Simulation summary

UWC2 [Pnma], (001) surface, 5.5 Å film; SG4; computed band gap E_g 0.00 eV
CaGeO3 perovskite [Pnma], P substituting for O (4-fold site), 1 in 24; GGA-PBEsol; total magnetic moment per cell 1 Bohr magnetons; highest spin moment of any atom 0.392 Bohr magnetons
trigonal Zr2TiMo3N6 [P312], substitutional sulfur on the nitrogen site, 1 in 18; LDA (remark: doubtful: it includes the strain energy of another functional's geometry); substitution energy E_sub 2.06 eV
cubic Ag6BiPSe8 [F-43m]; r²SCAN; mass per unit volume 5.866 g/cc; average distance from each atom to its closest neighbor 2.495 Å; lattice constant a 11.98 Å; average distance from Bi to its 4 nearest neighbors 2.657 Å; average distance from P to its 4 nearest neighbors 2.276 Å
monoclinic Li3Ba2NbN4 [C2/c], (001)-oriented surface, 4.8 Å film; HSE; E_surf 0.76 J/m^2
tetragonal Pt2AuPd5 [I4/mmm]; r2SCAN-L; average DOS within approximately ±0.4 eV of the Fermi level 1.486 states/eV per atom
trigonal La3Sb2S [P-3m1], neutral sulfur vacancy defect, 24-atom cell; GGA-PBEsol; average DOS within approximately ±0.4 eV of the Fermi level 0.483 states/eV per atom
cubic Nb3Te [Pm-3n]; r2SCAN+SOC; average DOS within approximately ±0.4 eV of the Fermi level 0.480 states/eV per atom
rhombohedral Ga3AlN4 [R3m], neutral gallium vacancy defect (site 2 of 3), 32-atom cell; GGA-PBEsol; total magnetic moment per cell 2.99 Bohr magnetons; highest spin moment of any atom 0.548 Bohr magnetons
tetragonal Ti3Pd2 [P4/mmm], (110)-oriented surface, 8.0 Å film; r²SCAN (remark: doubtful); computed band gap E_g 0.00 eV
tetragonal Y2IrIn [P4/mmm], (110)-oriented surface, 7.3 Å film; r²SCAN; average DOS within approximately ±0.2 eV of the Fermi level 0.772 states/eV per atom
rhombohedral GeRhTe3 [R-3], nanosheet, 1 layer; LDA; valence band maximum below the vacuum level 5.06 eV
orthorhombic Ti6CoCu5 [Cmm2], (010)-oriented surface, 6.5 Å film; optPBE-vdW; average DOS within approximately ±0.2 eV of the Fermi level 0.880 states/eV per atom
cubic RuCoGaGe [F-43m], (110)-oriented surface, 4.2 Å film; SevenNet-0 (machine-learned potential); E_surf 1.12 J/m^2
Sc4Co6InGa [P-3m1]; SOGGA; formation energy from the elements -0.36 eV atom⁻¹
Mo2GaC MAX phase [P63/mmc]; GGA-PBEsol; formation energy from the elements -0.20 eV atom⁻¹
rhombohedral Pd2AgCuIn [R3m]; r²SCAN; average DOS within approximately ±0.2 eV of the Fermi level 0.400 states/eV per atom
cubic Cs2KRhCl6 [Fm-3m]; HSE; computed minimum direct band gap 3.448 eV; directional harmonic mean hole mass ⟨1/m_h*⟩⁻¹ 4.087 m_e
orthorhombic ZrGeSiN4 [I212121], substitutional bismuth on the germanium site, 1 in 4; r²SCAN; computed HOMO-LUMO gap 0.000 eV
Ba2CaTeO6, (110)-oriented slab, about 12 Å thick, with S for the outermost O; HISS+SOC; computed band gap E_g 2.05 eV
cubic Ca3AlO [Pm-3m]; PET-OMat-S (machine-learned potential); V/N 22.8 Å³ per atom
monoclinic Cu2HfSSe2 [C2/m], (001)-oriented surface, 13.3 Å film; HISS; electron affinity (EA) 3.50 eV
tetragonal SrCaTe4 [P4/nbm], (100)-oriented surface, 6.8 Å film; r²SCAN; computed band gap E_g 1.55 eV
CaY3Zr2N6 [C2/m], (100) surface, 14.2 Å film; HSE; average DOS within approximately ±0.2 eV of the Fermi level 0.103 states/eV per atom